Calculated properties

- Ti4N5 (I4/m), (100) face, 9.9 Å thick film: r2SCAN mean nearest-neighbour distance 1.939 Å, slab thickness d between the centres of the outermost atoms 9.361 Å, minimum nearest-neighbour distance 1.823 Å
- HfTiCu, (110) film, thickness ~11 Å, Au replacing the outermost Cu atoms: vdW-DF-cx calculated band gap 0.0 eV
- LiCu2Si (Fm-3m), (110) face, 4.0 Å thick film: PBEsol specific surface energy 1.0 J/m²
- Ca2Ru2BC (P4mm): PBEsol mean atomic volume 19 A^3/atom
- Zr5Ge3 (P6_3/mcm), Ti_Zr (15-fold site), 1/20 substitution: PET-OMAD-S (machine-learned potential) substitution energy 0.6 eV
- CoPt2 (I4/mmm), (110) face, 3.8 Å thick film: LDA+SOC calculated band gap 0.0 eV
- Ta4FeZn (P4/mcc), (101) face, 7.8 Å thick film: HSE12 DOS within ~0.2 eV of EF 0.562 states/eV per atom
- BeHgZn3Te5 (Imm2), (100) face, 6.4 Å thick film: HSE06 calculated direct band gap 1.983 eV
- Ca2Ir2InSn3 (Cm), (010) surface, 10.8 Å film: r2SCAN+D3(BJ)-ATM specific surface energy 1.3 J/m²
- Ga6P5Sb (Cm): PBEsol bulk modulus B0 72 GPa
- TiRh2, (010) film, thickness ~8 Å, Ir replacing the outermost Rh atoms: vdW-DF3-opt2 DOS within ~0.2 eV of EF 0.875 states/eV per atom
- HfNbCN (P3m1), (11-20) face, 6.2 Å thick film: r2SCAN workfunction 4.0 eV
- Pb5Sn2S7 (P-1), neutral Va_Pb (site 3 of 3), vs. pure elements, 28 atoms/cell: SevenNet-l3i5 (machine-learned potential) E_f 1.0 eV
- Pb3S2Br2, (001) film, with a thickness of about 8 Å, orientation given in the ordered crystal's own axes: WC E_vac − E_VBM 5.3 eV
- NiAuIn2 (P-3m1), (11-20) face, 6.2 Å thick film: HSE06 (remark: doubtful) DOS within ~0.2 eV of EF 0.383 states/eV per atom
- Cu4As (I4/m), (110) surface, 12.3 Å film: N12 DOS within ~0.2 eV of EF 0.262 states/eV per atom
- Sc4GaGeC2 (P-6m2): r2SCAN calculated band gap 0.0 eV
- Bi2Pd (Fm-3m), (110) face, 7.2 Å thick film: r2SCAN+SOC specific surface energy 0.4 J/m²
- BaZrNb2O8 (P-3m1): HSE06 E_f -3.0 eV/atom
- NbMo2Se4Te2, W_Mo (next to 6 Se) in a sheet, 1/6 substitution: LDA (remark: doubtful: it includes the strain energy of another functional's geometry) substitution energy 0.4 eV
- Na6S2O9 (I4/mmm), N_O (6-fold site), 1/18 substitution: PBEsol+SOC calculated widest DOS gap near the Fermi level EF 1.959 eV, calculated energy gap between occupied and unoccupied states 0.000 eV
- MnNi5P (P4/mmm), Cu substituting for Ni (11-fold site), 1 in 20: r2SCAN cell parameter a 3.573 Å, lattice parameter c 6.263 Å, mean dopant-site bond length (CN = 2) 2.302 Å, ΔV_atom/V_atom 0.638 %
- CoRh3As4P4 (P1): optPBE-vdW (remark: doubtful: it includes the strain energy of another functional's geometry) E_f -0.5 eV/atom
- HfZr2 (P6/mmm), (10-11) face, 10.0 Å thick film: HSE06 calculated band gap 0.0 eV [experiment: bulk HfZr2 (phase not stated): band gap = 0 eV (a metal, no gap)]